## ferroelectric orthorhombic hafnium oxide, La substitutional on Hf complexed with a Ta substitutional on Hf, in its lowest form at each charge
r²SCAN results
remark: its two charges lie on unlike sites or axes; not checked against measurements
acceptor level (0/-) above E_v: 4.05 eV
pressure coefficient of the (0/-1) transition level relative to the valence band maximum: 13 meV/GPa
pressure coefficient of E_C − ε(0/-1): -2 meV/GPa

## zinc-blende InP in F-43m, Pd on In's site, in its lowest form at each charge
r²SCAN results
remark: the spin is unsure
acceptor level (0/-) above E_v: 0.59 eV
pressure coefficient of the (0/-1) transition level relative to the valence band maximum: -3 meV/GPa
pressure coefficient of E_C − ε(0/-1): 88 meV/GPa

## hafnon (hafnium silicate), vanadium substitutional on Si
DD-RSH-CAM results
remark: less sure for a partly filled d or f shell; a charge may not be stable; the carriers may be the host's own; this method missed its lab check
triple acceptor level (2-/3-) above E_v: 8.64 eV
triple acceptor level (2-/3-) below E_c: 0.26 eV

## alpha-quartz silica, Ge substitutional on Si complexed with an O vacancy, net spin 1 μB at charge -1 and 0 μB at charge -2
DD-r2SCAN results
remark: the same atoms are lower as another defect
double acceptor level (-/2-) above E_v: 9.32 eV
double acceptor level (-/2-) below E_c: 1.26 eV

## silicon carbodiimide nitride (Si2CN4) in Aea2, #41, Cu substitutional on Si
G₀W₀@r2SCAN + r2SCAN relaxation energies results
remark: less sure for a partly filled d or f shell; the host's gap may be too narrow; not converged with the cell's size; not checked against measurements
double donor level (2+/+) above E_v: 1.17 eV

## cubic scandium oxide in Ia-3, #206, N substitutional on O, net spin 1 μB at charge +2 and 0 μB at charge +1
DD-r2SCAN results
double donor level (2+/+) above E_v: 2.42 eV
double donor level (2+/+) below E_c: 4.30 eV

## 4H-silicon carbide in P63mc, #186, Mg substitutional on Si complexed with a Mg substitutional on Si, on the hexagonal site of Si and the quasi-cubic site of Si, net spin 5 μB at charge +1 and 4 μB at charge 0, in a metastable form at charge 0
HSE results
remark: the spin is unsure
donor level (+/0) above E_v: 0.28 eV
donor level (+/0) below E_c: 2.86 eV

## zinc-blende cadmium telluride, Os substitutional on Cd, net spin 2 μB at charge 0 and 3 μB at charge -1
DD-r2SCAN results
remark: the spin is unsure
acceptor level (0/-) above E_v: 1.42 eV
acceptor level (0/-) below E_c: 0.38 eV

## Co on Mo's site beside a vacancy of Se in free-standing monolayer 2H-MoSe2
HSE results
remark: such values missed their lab check
donor level (+/0) above E_v: 0.30 eV
donor level (+/0) below E_c: 1.68 eV
ε(+1/0) − E_vac: -5.42 eV
acceptor level (0/-) above E_v: 1.30 eV
acceptor level (0/-) below E_c: 0.68 eV
ε(0/-1) − E_vac: -4.42 eV

## wurtzite gallium nitride, B substitutional on Ga
DD-RSH-CAM results
donor level (+/0) above E_v: 0.75 eV
donor level (+/0) below E_c: 2.89 eV

## WO3 in P21/c, interstitial Pt
G₀W₀@r2SCAN + r2SCAN relaxation energies results
remark: a lower state may be missing; spin-orbit coupling matters here, and is left out; less sure for a partly filled d or f shell; an unsure finite-size correction; the carriers may be the host's own; a charge may not be stable; the host's gap is unsure; not converged with the cell's size; not checked against measurements
transition level (5+/4+) above E_v: 0.03 eV

## Al_Sn in free-standing puckered monolayer SnS
r2SCAN+rVV10 + spin-orbit coupling results
remark: such values missed their lab check
donor level (+/0) above E_v: 1.17 eV
donor level (+/0) below E_c: 0.61 eV
ε(+1/0) − E_vac: -3.79 eV
acceptor level (0/-) above E_v: 1.44 eV
acceptor level (0/-) below E_c: 0.35 eV
ε(0/-1) − E_vac: -3.52 eV

## missing Se atom in free-standing puckered monolayer GeSe
HSE results
remark: a charge is only barely stable; such values missed their lab check
donor level (+/0) above E_v: 0.15 eV
donor level (+/0) below E_c: 1.76 eV
ε(+1/0) − E_vac: -4.97 eV

## wurtzite aluminum nitride in P63mc, #186, Mg substitutional on Al complexed with a Ti substitutional on Al, in its lowest form at each charge
HSE results
remark: not checked against measurements
donor level (+/0) above E_v: 0.21 eV
pressure coefficient of the (+1/0) transition level relative to the valence band maximum: -5 meV/GPa
pressure coefficient of E_C − ε(+1/0): 48 meV/GPa

## O_i in a-In-Ga-O (In:Ga = 3:1), at a site where it rests at charge 0 as a peroxide ion, with O bonded to In at 2.11 Å, In at 2.13 Å, and O bonded to In at 2.12 Å, Ga at 2.14 Å
r²SCAN results
remark: a learned potential made the glass; not checked against measurements, and a related check on crystals missed; one site in one model; includes a lasting rearrangement of the glass
transition level (0/2-) above E_v: 0.59 eV

## InAlP2 in P-4m2, Ge on Al's site
HSE results
remark: a charge may not be stable; this method missed its lab check
donor level (+/0) above E_v: 1.92 eV
donor level (+/0) below E_c: 0.35 eV
acceptor level (0/-) above E_v: 2.09 eV
acceptor level (0/-) below E_c: 0.17 eV

## rhombohedral lanthanum aluminate, Pt substitutional on La
HSE results
remark: spin-orbit coupling matters here, and is left out; less sure for a partly filled d or f shell; r2SCAN misplaces the host's 4f levels; the host's gap may be too narrow
transition level (3+/+) above E_v: 0.83 eV
transition level (3+/+) below E_c: 4.65 eV
donor level (+/0) above E_v: 1.42 eV
donor level (+/0) below E_c: 4.06 eV
acceptor level (0/-) above E_v: 2.51 eV
acceptor level (0/-) below E_c: 2.97 eV

## C-type yttrium oxide, Ge substitutional on Y complexed with a Hf substitutional on Y, in its lowest form at each charge
r²SCAN results
remark: not checked against measurements
double acceptor level (-/2-) above E_v: 4.34 eV
pressure coefficient of the (-1/-2) transition level relative to the valence band maximum: 25 meV/GPa
pressure coefficient of E_C − ε(-1/-2): 2 meV/GPa

## cristobalite-like GeSe2 in I-42d, Pt on Ge's site
G₀W₀@r2SCAN + r2SCAN+rVV10 relaxation energies results
remark: spin-orbit coupling matters here, and is left out; less sure for a partly filled d or f shell; a charge may not be stable; an unsure finite-size correction; not converged with the cell's size; not checked against measurements
transition level (3-/4-) above E_v: 2.63 eV

## corundum (alumina), La substitutional on Al complexed with a Si substitutional on Al, in its lowest form at each charge
HSE results
remark: the pair may not be bound; not checked against measurements
double donor level (2+/+) above E_v: 0.51 eV
pressure coefficient of the (+2/+1) transition level relative to the valence band maximum: -8 meV/GPa
pressure coefficient of E_C − ε(+2/+1): 59 meV/GPa

## wurtzite CdS in P63mc, K on Cd's site
r2SCAN+rVV10 with HSE06 band edges + a polaron self-interaction correction results
remark: a charge may not be stable; this method missed its lab check
acceptor level (0/-) above E_v: 0.65 eV
acceptor level (0/-) below E_c: 1.58 eV

## InAl3As4 in P-43m, interstitial W, an ordered alloy
G₀W₀@r2SCAN + r2SCAN relaxation energies results
remark: a lower state may be missing; spin-orbit coupling matters here, and is left out; less sure for a partly filled d or f shell; not converged with the cell's size; not checked against measurements
donor level (+/0) above E_v: 1.18 eV

## rutile titanium dioxide, Os substitutional on Ti, net spin 1 μB at charge +3 and 2 μB at charge +2
r²SCAN results
remark: depends on the cell's size; this method missed its lab check
triple donor level (3+/2+) above E_v: 0.77 eV
triple donor level (3+/2+) below E_c: 1.45 eV

## alpha-silicon nitride, Mn interstitial
r2SCAN with HSE06 band edges results
remark: a lower state may be missing; less sure for a partly filled d or f shell; the host's gap may be too narrow
transition level (0/3-) above E_v: 5.14 eV
transition level (0/3-) below E_c: 0.99 eV

## wurtzite ZnO in P63mc, Ru on Zn's site
G₀W₀@r2SCAN + r2SCAN relaxation energies results
remark: less sure for a partly filled d or f shell; the host's gap may be too narrow; not converged with the cell's size; not checked against measurements
double donor level (2+/+) above E_v: 2.25 eV

## ordered Ga0.5Al0.5Sb in P-4m2, #115, Ge substitutional on Sb, an ordered alloy
DD-RSH-CAM + a hydrogenic model with r2SCAN's band mass results
remark: spin-orbit coupling matters here, and is left out; this method missed its lab check
acceptor level (0/-) above E_v: 0.02 eV
acceptor level (0/-) below E_c: 1.14 eV

## carbon (C) in Fd-3m, #227, Be at a substitutional site complexed with Be at a substitutional site, in its lowest form at each charge
DD-r2SCAN results
acceptor level (0/-) above E_v: 1.34 eV
pressure coefficient of the (0/-1) transition level relative to the valence band maximum: 6 meV/GPa
pressure coefficient of E_C − ε(0/-1): 0 meV/GPa

## rhombohedral lithium niobate in R3c, #161, K substitutional on Nb
r2SCAN with HSE06 band edges results
remark: the host's gap is unsure; the carriers probably lie mostly on the host's atoms
transition level (4+/2+) above E_v: 1.42 eV
transition level (4+/2+) below E_c: 3.61 eV
transition level (2+/0) above E_v: 1.70 eV
transition level (2+/0) below E_c: 3.33 eV
transition level (0/2-) above E_v: 1.93 eV
transition level (0/2-) below E_c: 3.10 eV

## As_ad on free-standing ML 2H-MoS2
r2SCAN+rVV10 results
remark: the same atoms are lower as another defect; such values missed their lab check
donor level (+/0) above E_v: 0.47 eV
donor level (+/0) below E_c: 1.30 eV
ε(+1/0) − E_vac: -5.69 eV
acceptor level (0/-) above E_v: 1.78 eV
acceptor level (0/-) below E_c: -0.01 eV
ε(0/-1) − E_vac: -4.38 eV

## ordered Hf0.5Zr0.5O2 in Pc, #7, La substitutional on Zr complexed with an O vacancy, on the O site with 1 Hf + 2 Zr neighbours at a mean 2.11 Å, net spin 1 μB at charge +2 and 0 μB at charge +1
HSE results
remark: the host itself traps this carrier about as well
double donor level (2+/+) above E_v: 0.45 eV
double donor level (2+/+) below E_c: 5.17 eV

## amorphous indium gallium zinc oxide (In:Ga:Zn = 1:4:1 in atomic ratio) with interstitial oxygen, at a site where it rests at charge 0 as a peroxide ion, with O bonded to Ga at 1.94 Å, In at 2.22 Å, and O bonded to Ga at 1.93 Å, Ga at 2.27 Å
r²SCAN results
remark: a learned potential made the glass; not checked against measurements, and a related check on crystals missed; one site in one model
transition level (0/2-) above E_v: 0.53 eV

## zinc-blende ZnS in F-43m, #216, Sc substitutional on Zn, net spin 0 μB at charge +1 and 1 μB at charge 0
HSE results
donor level (+/0) above E_v: 3.03 eV
donor level (+/0) below E_c: 0.34 eV
expt.: ZnS (phase not stated): defect level below the conduction band = 0.35 eV (for Sc, donor, Zn site)